Simulation summary

| Compound | Space group | Case | Method | Remark | Result |
|---|---|---|---|---|---|
| Ga4TeS3 | Pm | +2.25% shear strain between [100] and [010] | r2SCAN+D3(BJ) | doubtful | electron band mass 0.25 m0 |
| BiSnNiSb | Pm | - | DFT (LDA) | - | DOS within ~0.2 eV of E_F 0.555 states/eV per atom |